DFT results

Compound; Space group; Case; Functional; Remark; ²⁷Al Fermi contact coupling A_iso [MHz]; ²⁷Al anisotropic hyperfine constant b (A∥ = a + 2b) [MHz]
α-Al2O3; R-3c; iridium atom occupying an aluminum lattice site, charge -1, spin 1/2, about C1 symmetry, nucleus: Al with 6 O at 1.82 to 2.03 Å, 2.75 Å from the atom with the most spin; PBEsol on HSE06 geometries; the isotropic part lacks core polarization; -2.75; 0.84
AlN; -; boron–oxygen defect pair (B_Al–O_N), charge 0, spin 1/2, about Cs symmetry, nucleus: Al with 4 N at 1.88 to 1.94 Å, 3.25 Å from the atom with the most spin; PBEsol on HSE06 geometries; the isotropic part lacks core polarization; 85.1; 3.09